First-principles data

Ba1 O6 Ti1 U1 [P21/c] / r²SCAN / distance to the next valence band 0.04 eV